First-principles data

Crystal  Space group  System  Method  Remark  Result
H at an O vacancy site in amorphous In W oxide with In and W in the atomic ratio 5:1  -  charge state -1, H–W bond 1.89 Å, H–In bonds 2.14 and 2.38 Å, shortest H–O distance 2.32 Å  DFT-r2SCAN  a learned potential made the glass; this method's wavenumbers just missed their lab check  highest H vibrational frequency in the harmonic approximation 1404 cm⁻¹; Bader net charge on hydrogen -0.50 e
reaction (CH3)2NNH2* → N(CH3)2* + NH2* on Ru(0001) precovered with 1.3 dmpd per nm²  -  1.59 nm² cell, dmpd: 2,4-dimethylpentadienyl  harmonic transition-state theory on optB88-vdW//rev-vdW-DF2  the same calculation in rev-vdW-DF2 missed its lab check on clean surfaces' barriers; may be too fast, as any rise to the separated fragments isn't counted  200 °C forward rate constant, log10(k/s⁻¹) 8.9; 300 °C forward rate constant, log10(k/s⁻¹) 9.6; 400 °C forward rate constant, log10(k/s⁻¹) 10.2
F impurity in the Σ5 (001) twist GB of fcc Cu  -  solute swapped for a Cu atom 0.9 Å from the plane of the boundary, one per 0.64 nm² of boundary area  DFT-r2SCAN  this method missed its lab check  segregation energy ΔE<sub>seg</sub> from a bulk Cu substitutional site (negative if bound) -0.74 eV
bixbyite In<sub>2</sub>O<sub>3</sub>  Ia-3  complex formed by a Sn dopant on an In site and a C dopant on an O site, charge 0, spin 1/2, on the In site with 6 O at a mean 2.18 Å, about C1 symmetry, nucleus: In with 1 C at 2.15 Å and 5 O at 2.19 to 2.29 Å, 2.15 Å from the atom with the most spin  DFT-HSE06  -  C<sub>Q</sub>(¹¹⁵In) -335 MHz; electric field gradient asymmetry parameter 0.26; spin density integrated over the atom's Voronoi cell 0.002 electrons; integrated s spin density inside the atomic PAW sphere -0.005 electrons; d contribution to the site's PAW-sphere spin magnetisation 0.004 electrons
C  Fd-3m  complex formed by substitutional Be and substitutional Be, charge +1, spin 1/2, about Cs symmetry, nucleus: Be with 3 C at 1.80 to 1.86 Å and 1 Be at 1.84 Å, part of the defect, 1.8 Å from the atom with the most spin  r2SCAN on HSE06 geometries  -  ⁹Be Fermi contact parameter 9.32 MHz; axial hyperfine constant (A∥ − a<sub>iso</sub>)/2 of the ⁹Be nucleus -1.72 MHz; C<sub>Q</sub>(⁹Be) 0.30 MHz; spin density integrated over the atom's Voronoi cell 0.059 electrons
amorphous InGaZnO4 of low density (5.53 g/cm³)  -  O atom (of a hydroxyl; neighbours In at 2.18 Å (which has 6 O), In at 2.25 Å (6 O); H at 0.967 Å; 0.97 Å from the defect) at interstitial H (charge +1; as a hydroxyl; nearest metals In at 2.7 Å, In at 2.8 Å, In at 3.0 Å, Ga at 3.2 Å and Ga at 3.3 Å)  LAK with a full core hole on r2SCAN geometries  such values missed their lab check; a learned potential made the glass; includes a lasting rearrangement of the glass  defect-induced shift of the same atom's O K-edge onset 1.58 eV; O K-edge XANES centroid shift (same atom, with defect minus without) 0.57 eV
bare Ir(111) surface  -  band of the antisymmetric N-C stretch of CH3 bonded to N (mixed with the rock of CH3 bonded to N; the higher in wavenumber of 2 such; 3 modes per cell) at the reacting site after the step Hf(NMe2)4 → Hf(NMe2)3* + NMe2*, in-plane cell area of 1.0 nm²  r2SCAN+rVV10  not checked against measurements; the product may have lower forms  infrared band strength per cell for out-of-plane polarisation 5.5 km/mol
one Zr atom on free-standing monolayer 1H-MoSe2 with one Mo vacancy  -  where it lands  r2SCAN+rVV10  -  Bader partial charge of zirconium 1.68 e; Hirshfeld magnetic moment of Zr 0.07 μ_B; total magnetic moment 2 μ_B; minimum Zr–Se distance 2.44 Å
strontium-doped wurtzite Zn<sub>0.67</sub>Mg<sub>0.33</sub>O (16.7% of cation sites)  -  zero pressure, one Zn<sub>24</sub>Mg<sub>16</sub>Sr<sub>8</sub>O<sub>48</sub> SQS  DFT-HSE06  not checked against measurements  ε<sub>⊥</sub>(0) relative to c at fixed strain 7.79; static dielectric constant along c at fixed strain 8.97
ZnO (P63mc) at a doping level of 2.6×10²¹ cm⁻³ (6.25% substitution of Zn by V)  -  periodically repeated neutral dopants, lattice constants fixed at the undoped r2SCAN values, no SOC  DFT-r2SCAN  not checked against measurements  lowest maj.-spin V d-level centroid in the CB, E − E<sub>VBM</sub> 1.37 eV; minimum energy of the lowest spin-majority V d level in the CB, measured from the valence band maximum 1.31 eV; lowest majority-spin V d CB resonance, upper edge above E<sub>v</sub> 1.47 eV; occupation of the lowest conduction-band V d level in the majority spin channel 100 %; percentage of the lowest majority-spin V d level in the conduction band residing on V 81 %
amorphous In-Ga-Zn-O (In:Ga:Zn = 1:4:1)  -  O atom (neighbours Ga at 1.91 Å (which has 4 O), Zn at 1.98 Å (4 O), In at 2.12 Å (6 O), In at 2.24 Å (5 O)), pristine structure from quench run 7  DFT-r2SCAN  not checked against measurements; a learned potential made the glass  O 1s binding energy shift without final-state effects, relative to the O average in the defect-free film 0.53 eV
Si<sub>2</sub>Cl<sub>6</sub> on Si-terminated Mo<sub>3</sub>Si(110) with 14.8 O atoms per nm² preadsorbed  -  in-plane cell area 1.35 nm²  rev-vdW-DF2  the surface itself rearranges; the layer rearranges into a lower form than its reference; the layer has a lower arrangement that the search missed  net QTAIM charge on the adsorbate 0.02 e; adsorption-induced work function change -0.01 eV; largest harmonic frequency of the adsorbed species 595 cm⁻¹
Ga-site vacancy with H added, near the interface of pseudomorphic Al<sub>0.25</sub>Ga<sub>0.75</sub>N on GaN(0001)  -  4.2 Å into the Al0.25Ga0.75N from interface 1, the Ga face, (0001), of GaN against Al0.25Ga0.75N  DFT-r2SCAN  one site in one model; not checked against measurements  binding energy (positive if bound) relative to interstitial H 5.0 Å into the Al0.25Ga0.75N (Fermi level at mid-gap of GaN) 3.60 eV; binding energy (positive if bound) relative to interstitial H 5.0 Å into the Al0.25Ga0.75N (Fermi level at the CBM of GaN) 3.93 eV
zinc-blende SiGe  F-43m  interstitial F next to interstitial O, an ordered alloy, charge 0, spin 1/2, about Cs symmetry, nucleus: Si with 1 O at 1.62 Å, 1 F at 1.69 Å and 2 Ge at 2.37 Å, 2.85 Å from the atom with the most spin  DFT-HSE06  this charge is never the stable one; sensitive to the k-mesh  spin density integrated over the atom's Voronoi cell 0.085 electrons; integrated s spin density inside the atomic PAW sphere -0.001 electrons; integrated p spin density inside the atomic PAW sphere 0.012 electrons; d contribution to the site's PAW-sphere spin magnetisation 0.011 electrons
reaction 2 Ni(dmap)2(g) + SiH3CH3(g) → Ni2Si(s) + 2 Hdmap(g) + 2 CH3N(CH3)CH2C(CH3)O(g) + 3/2 H2(g) + CH3(g)  -  Hdmap: 1-dimethylamino-2-propanol, dmap: 1-dimethylamino-2-propoxide  rev-vdW-DF2  this method missed its lab check, putting depositions too far uphill  reaction energy without zero-point or thermal corrections 0.62 eV; reaction Gibbs energy at 200 °C with all gaseous species at partial pressures of 1 bar -2.92 eV; reaction Gibbs energy at 300 °C with all gaseous species at partial pressures of 1 bar -3.59 eV; reaction Gibbs energy at 400 °C with all gaseous species at partial pressures of 1 bar -4.26 eV
gaseous MnCp(CO)(PH3)  -  name: carbonyl(cyclopentadienyl)(phosphine)manganese  binary-encounter-Bethe (BEB) theory on Hartree-Fock orbitals with an ωB97M-V threshold  not checked against measurements; a ground state's spin is unsure  maximum of the total ionization cross section σ<sub>ion</sub>(E) for electron collisions 21.0 Å²; electron energy at the ionization cross section maximum 80 eV
rutile GeO<sub>2</sub>  -  complex formed by a N dopant on an O site and a N dopant on an O site, charge 0, spin 1, about C2h symmetry, nucleus: O with 3 Ge at 1.86 to 1.91 Å, 2.89 Å from the atom with the most spin, mean of 4 alike  r2SCAN on HSE06 geometries  -  eQV_zz/h at the ¹⁷O nucleus 7.66 MHz; spin density integrated over the atom's Voronoi cell -0.004 electrons
amorphous InGaO_x (In/Ga = 2/1)  -  O atom (bonded to 2 In and 2 Ga; 3.61 Å from the defect) at interstitial H (charge -1; as H on metal; nearest metals In at 1.9 Å, In at 2.0 Å, In at 2.3 Å, Ga at 3.2 Å and In at 3.3 Å)  DFT-r2SCAN  such values missed their lab check; a learned potential made the glass; usually not the lowest form at this charge  C_Q (e²qQ/h) of ¹⁷O 2.99 MHz; quadrupolar asymmetry parameter η<sub>Q</sub> 0.38
Ni3 Si1  Pm-3m  interstitial Cl atom, 1 bar Cl<sub>2</sub> atmosphere, in the absence of compound formation  r2SCAN+rVV10 on rescaled r2SCAN geometries  not checked against measurements; the small cell strains the interstitial, raising its energy  log10 of the equilibrium concentration of dissolved Cl in atoms per host atom at 100 °C -92.8; log10 of the equilibrium concentration of dissolved Cl in atoms per host atom at 400 °C -53.1; log10 of the equilibrium concentration of dissolved Cl in atoms per host atom at 800 °C -34.7
amorphous In-Ga-Zn oxide (In:Ga:Zn = 1:3:6)  -  O atom (bonded to 2 In and 1 Zn; to 3 In and 1 Zn without the defect; 3.63 Å from the defect) at interstitial H (charge -1; as a hydroxyl; nearest metals Zn at 2.5 Å, Zn at 2.6 Å, In at 2.7 Å, In at 2.8 Å and In at 3.1 Å)  DFT-r2SCAN  not checked against measurements; a learned potential made the glass; metals trap two of the electrons, and in HSE06 such forms are almost never as stable as charge +1; without the cell's charged background, about 0.2 eV higher per unit of positive charge; with the core hole its sign may differ  O 1s binding energy shift without final-state effects, relative to the O average in the defect-free film -0.30 eV; change in the atom's initial-state O 1s binding energy on introducing the defect 0.03 eV
the reaction COOH* → CO* + OH* on Rh(100)  -  -  rev-vdW-DF2  the saddle is mainly another motion than the bond's breaking  breaking C-O bond distance at the TS 1.47 Å; absolute value of the transition-state imaginary frequency, frozen slab 48 cm⁻¹; net atomic Bader charges summed over the adsorbate in the transition state -0.36 e; ΔZPE‡ (forward) -0.03 eV
As1 Ga1  -  complex formed by a Si dopant on a Ga site and a C dopant on an As site, charge state 0  DFT-r2SCAN  -  mean QTAIM charge q(Ga) of 3 atoms 2.6 Å from the centre of the defect 0.81 e; mean QTAIM charge q(As) of 3 atoms 3.0 Å from the centre of the defect -0.75 e; mean QTAIM charge q(As) of 6 atoms 4.1 Å from the centre of the defect -0.67 e; mean QTAIM charge q(As) of 2 atoms 4.8 Å from the centre of the defect -0.67 e; mean QTAIM charge q(Ga) of 3 atoms 5.1 Å from the centre of the defect 0.67 e
surface reaction AlCl2* + CuCl* → AlCl3* + Cu* on an Al/Cu-terminated η2-CuAl(001) slab in the b < c < a axis setting  -  -  RPBE//rev-vdW-DF2  the saddle is only one stage's, and another may be higher; DFT didn't follow the whole path  reaction barrier referenced to the separately adsorbed reactants 0.13 eV
beta-Ga<sub>2</sub>O<sub>3</sub>  -  complex formed by an interstitial H atom and an In dopant on a Ga site, charge state +1, at the Ga site coordinated by 6 O at 1.94–2.07 Å  DFT-r2SCAN  such values missed their lab check, which had only other elements  Ga 2p binding energy shift relative to defect-free bulk in the initial-state approximation (single atom 2.4 Å from the defect centre) 0.63 eV; Ga 2p binding energy shift relative to defect-free bulk in the initial-state approximation (single atom 2.6 Å from the defect centre) 0.80 eV; Ga 2p binding energy shift relative to defect-free bulk in the initial-state approximation (single atom 3.3 Å from the defect centre) 0.42 eV; Ga 2p binding energy shift relative to defect-free bulk in the initial-state approximation (single atom 3.7 Å from the defect centre) 0.40 eV
amorphous InZnO_x (In/Zn = 1/3)  -  In atom (neighbours O at 2.07, 2.22, 2.27, 2.27 and 2.37 Å; H at 1.73 Å; nearest metal Zn at 2.90 Å; 1.73 Å from the defect) at an O vacancy with one H 3.4 Å away (charge -1; as H on metal; the missing O was bonded to 3 In and 1 Zn; the metals nearest to the vacant site are In at 1.7 Å, Zn at 2.0 Å, Zn at 2.2 Å, Zn at 2.7 Å and Zn at 3.0 Å)  r2SCAN ΔSCF  not checked against measurements; a learned potential made the glass; it may ionize in a larger cell; metals trap two of the electrons, and in HSE06 such forms are almost never as stable as charge +1; without the cell's charged background, about 0.2 eV higher per unit of positive charge  In 3d chemical shift in binding energy, referenced to the average of all In sites in the defect-free film -0.19 eV
zircon-type ZrSiO<sub>4</sub>  -  Ga dopant on a Si site  DFT-r2SCAN  -  Bader charge on Ga for defect charge state q = -1 1.97 e
amorphous In-Ga-Zn oxide (In:Ga:Zn = 2:1:3)  -  O atom (bonded to 1 Ga and 3 Zn at 1.85 to 2.06 Å), defect-free, quenched sample 3  LAK on r2SCAN geometries  such values missed their lab check; a learned potential made the glass  C_Q (e²qQ/h) of ¹⁷O -2.77 MHz
ligand-exchange pathway from WBr5 + AlCl3 to WBr4Cl + AlBrCl2 in the gas phase  -  -  ωB97X-D3(BJ)  -  internuclear separation of the reacting W–Br bond in the first reactant 2.39 Å; MBO of the reacting W–Br bond in reactant 1 1.20; first reactant's Hirshfeld charge on tungsten 0.39 e; length of the reacting Al–Cl bond in the second reactant 2.07 Å; Al–Cl Mayer bond order in the second reactant (reacting bond) 1.27; Hirshfeld charge on Al in the second reactant 0.54 e
fluorine on the nitrogen site near the Al<sub>2</sub>O<sub>3</sub>/GaN(0001) interface  -  depth 0.4 Å in the GaN, Ga-polar (0001) face against Al<sub>2</sub>O<sub>3</sub>, interface 1  DFT-r2SCAN  one site in one model; a metastable level in HSE06; the same calculation in HSE06 missed its lab check  thermodynamic charge-state transition energy (+2/+1) from the valence band top of GaN 1.98 eV
4H-SiC  P6<sub>3</sub>mc  Au dopant on a Si site, 4H polytype, charge +1, spin 1, on the hexagonal site of Si, about Cs symmetry, nucleus: Si with 4 C at 1.86 to 1.89 Å, 3.78 Å from the atom with the most spin, mean of 2 alike  DFT-HSE06  the ground state is unsure; the isotropic part lacks core polarization  weakest principal silicon-29 hyperfine coupling 9.63 MHz; intermediate-magnitude principal value of the ²⁹Si hyperfine tensor 10.1 MHz; largest-magnitude principal value of the ²⁹Si hyperfine tensor 10.2 MHz
the reaction HfBr* → Hf* + Br* on Hf/N-terminated HfN(100)  -  -  optB88-vdW//rev-vdW-DF2  this method puts whole depositions too far uphill  reaction energy for separately adsorbed reactants and products 0.50 eV
substrate-free ZrO<sub>2</sub> film with a thickness of 6 cation layers, cut parallel to the (010) plane of the polar Pca21 crystal  -  polar axis along c, under -1.5% biaxial strain, clean surfaces  r2SCAN+rVV10  not checked against measurements; it may have no barrier to the lower form; only metastable  γ<sub>surf</sub> (mean of both faces, relative to the equally strained crystal) 2.16 J m⁻²; energy above the unstrained bulk P21/c phase 639.7 meV per cation; relative energy (vs. this slab's lowest-energy structure found) 131 meV per cation; magnitude of the vacuum-level offset between the two faces 0.00 eV